| Compound | Space group | Functional | Onset of opposite-spin states below the top of the valence band [eV] | Spin splitting between the conduction band edges [eV] |
|---|---|---|---|---|
| C2H14F4N2O2V | P-1 | r2SCAN+U+rVV10 | 2.46 | 0.76 |
| Cl8OsRb3 | P63mc | r2SCAN+rVV10 | 0.16 | 2.25 |
| IMnNiO6 | C2/c | r2SCAN+U | 0.75 | 1.77 |
| Cu2Se7U3 | P63 | r2SCAN | 0.04 | 0.79 |
| Cl6CsPbPu | C2 | r2SCAN+U | 1.26 | 1.67 |
| CoP4O12 | P-1 | r2SCAN+U | 0.02 | 0.18 |
| C24H20Mn3N10O10 | P-1 | r2SCAN+rVV10 | 0.12 | 0.02 |
| CdPuTe3Tl | Cmcm | r2SCAN+rVV10 | 0.56 | 0.92 |
| O2Y | P-1 | r2SCAN | 0.15 | 4.21 |
| O7P2V | P-1 | r2SCAN+U | 1.23 | 0.83 |
| C6H16CoN10O8 | P-1 | r2SCAN+rVV10 | 0.67 | 0.96 |
| AlCrLa2S6 | P21/c | r2SCAN | 0.01 | 0.70 |
| CsMnGa2(PO4)3·2H2O | C2/c | r2SCAN+U | 1.41 | 0.10 |
| Mn3O24P6Te2Ti | R3 | r2SCAN+U | 0.05 | 0.00 |
| BaCuO8Se2 | P-1 | r2SCAN+U | 0.25 | 1.43 |
| Cr3FO12Sr5 | P63 | r2SCAN+U | 2.38 | 0.86 |